DFT results

- Ru₂Zr₃Mg [P4/mmm]: r2SCAN unscreened plasma energy of free electrons 2.83 eV, least unscreened plasma energy over polarisations 2.72 eV, lowest plasmon 13.15 eV, plasmonic quality −ε1/ε2 at 633 nm 0.17, sunlight absorbed by an opaque piece 42 %, daylight through a 10 nm film 22 %
- Pd₂NdSi [Pnma]: r2SCAN states at the Fermi level per eV per atom of its element (Nd 5d) 0.58, states at the Fermi level per eV per atom of its element (Pd 4d) 0.19, states at the Fermi level per eV per atom of its element (Si 3p) 0.41
- Sn₃Au₂Ca₃ [Cmcm]: r2SCAN reflectance (450 nm) 54 %, reflectance (550 nm) 51 %, reflectance (633 nm) 50 %, reflectance (650 nm) 50 %
- Sb₃AsTe₃ [R3̄m]: r2SCAN+rVV10 resistivity times mean free path along worst axis 895 ×10⁻¹⁶ Ω m²
- RbNa2LiCl4 [Cmcm]: r2SCAN+rVV10 mean Bader basin volume (Rb) 27.2 Å³, mean Bader basin volume (Na) 9.2 Å³, mean Bader basin volume (Li) 3.4 Å³, mean Bader basin volume (Cl) 35.7 Å³
- W₃P [I4̄2m]: r2SCAN interband ε2 (3 eV) 21, interband ε2 (5 eV) 14
- Ga₄Zn₂Sc₃ [C2/m]: r2SCAN interband ε2 (3 eV) 16, interband ε2 (5 eV) 12
- CuRbCsF₆ [C2]: r2SCAN magnetisation 0.060 T
- Ba₂Se₃O₈ [P1̄]: HSE06 calculated least direct gap 4.79 eV, calculated band gap with spin-orbit coupling 4.71 eV
- GaBe₂CuTe₄ [I4̄2m]: r2SCAN+rVV10 gap slope with pressure -18.9 meV/GPa, calculated gap slope with log volume 1.13 eV, hydrostatic bulk modulus 59.7 GPa
- Au₂RhCa₈ [C2/m]: r2SCAN mean Bader basin volume (Ca) 18.6 Å³, mean Bader basin volume (Rh) 62.4 Å³, mean Bader basin volume (Au) 56.2 Å³
- Sr₃Na₅ [P4/mmm]: r2SCAN reflectance (450 nm) 80 %, reflectance (550 nm) 85 %, reflectance (633 nm) 87 %, reflectance (650 nm) 86 %